Computed values

transition-state theory on HSE06-D3(BJ)//r²SCAN+rVV10 gives the reaction MoCl5 → MoCl4* + Cl* (opening one of the surface's Si-O bonds) on amorphous SiO2 with 4.1 F per nm² (1.45 nm² cell, gas at 10 Pa) (remark: r2SCAN+rVV10 missed its lab check on sticking probabilities; one patch of a glass that a learned potential made; the slab has a lower form; with estimated vibrations) a log10 of the first-order rate constant for reaction of the adsorbed species, in s⁻¹, at 250 °C of -1.3. transition-state theory on HSE06-D3(BJ)//r²SCAN+rVV10 gives the reaction Ru(tmm)(CO)2* + H2 → RuH(CO)2(tmm·H)* (and then RuC6H8O2 leaves to the gas) on amorphous Si3N4 with 4.3 NH2 and 4.3 NH per nm², carrying the product of Ru(tmm)(CO)3 → Ru(tmm)(CO)2* + CO (A = 1.16 nm², P = 10 Pa) (remark: not checked against measurements; its edge-sharing tetrahedra may be unusually reactive; one patch of a glass that a learned potential made; the slab has a lower form) a log10 of the first-order rate constant for reaction of the adsorbed species, in s⁻¹, at 250 °C of 1.9. transition-state theory on rev-vdW-DF2//r²SCAN+rVV10 predicts that the reaction O-[C4H12NSi]* + MoF6 → O-MoF5* + [C4H12NSi]F at a full inhibitor layer of bis(dimethylamino)dimethylsilane (bound by SiMe2(NMe2)2 + H* → SiC4H12N* + C2H7N; 1.8 per nm²), less one molecule per cell, on amorphous Al2O3 with 7.2 OH/nm² (A = 1.11 nm², P = 10 Pa) (remark: not checked against measurements; from a constrained structure, not a true saddle; one patch of a glass that a learned potential made; the slab has a lower form; with estimated vibrations) has a log10 of the first-order rate constant for reaction of the adsorbed species, in s⁻¹, at 400 °C of 5.6. transition-state theory on optB88-vdW//r²SCAN+rVV10 gives the reaction [C2H3O2]* + HfCl4 → Cl* + [C2H3O2]HfCl3* at a full inhibitor layer of acetic acid (bound by AcOH → C2H3O2* + ½ H2; 7.4 per nm²) on W (110), bare (A = 1.48 nm², P = 10 Pa) (remark: not checked against measurements; an unconfirmed saddle; with estimated vibrations) a log10 of the first-order rate constant for reaction of the adsorbed species, in s⁻¹, at 250 °C of -15.9. transition-state theory on HSE06-D3(BJ)//r²SCAN+rVV10 predicts that the reaction HfCpCl3 → Hf(C5H5)Cl2* + Cl* (HfCpCl3 = trichloro(cyclopentadienyl)hafnium) on amorphous HfO2 with 6.7 OH/nm² (A = 1.19 nm², P = 10 Pa) (remark: r2SCAN+rVV10 missed its lab check on sticking probabilities; one patch of a glass that a learned potential made) has a log10 of the first-order rate constant for reaction of the adsorbed species, in s⁻¹, at 250 °C of 6.1. transition-state theory on rev-vdW-DF2//r²SCAN+rVV10 predicts that the reaction Hf(OtBu)4 → Hf(OtBu)3* + OtBu* (Hf(OtBu)4 = tetrakis(tert-butoxo)hafnium) at a full inhibitor layer of trimethoxy(propyl)silane (bound by Si(nPr)(OMe)3 → SiC6H15O3* + ½ H2; 1.9 per nm²) on Ru (0001), bare (A = 1.57 nm², P = 10 Pa) (remark: not checked against measurements; from a constrained structure, not a true saddle; the inhibitors move aside, over an unknown barrier; with estimated vibrations) has a log10 of the first-order rate constant for reaction of the adsorbed species, in s⁻¹, at 250 °C of -25.8.